{"formula": "Ni2TiHfSi2", "sg": "R3m, no. 160", "xc": "GAM", "average electron effective mass [m_e]": 0.79}
{"formula": "Mg8N4H3F", "sg": "R-3m, no. 166", "xc": "r2SCAN", "average electron effective mass [m_e]": 0.43}
{"formula": "SrSiO3", "sg": "R-3m, no. 166", "xc": "r2SCAN", "average electron effective mass [m_e]": 0.45}
{"formula": "Ca5Se4Te", "sg": "I4/m, no. 87", "xc": "OFR2", "remark": "doubtful", "average electron effective mass [m_e]": 0.40}
{"formula": "HgAg2GeS4", "sg": "I-4, no. 82", "xc": "PBEsol", "average electron effective mass [m_e]": 0.06}
{"formula": "HfS2Br2", "sg": "C2/m, no. 12", "xc": "r²SCAN+D3(BJ)", "remark": "doubtful", "average electron effective mass [m_e]": 1.40}
{"formula": "RhTlFr2F6", "sg": "Fm-3m, no. 225", "xc": "TM", "average electron effective mass [m_e]": 1.02}
{"formula": "ZnCu2SiSe2Te2", "sg": "Fmm2, no. 42", "xc": "r2SCAN", "average electron effective mass [m_e]": 0.23}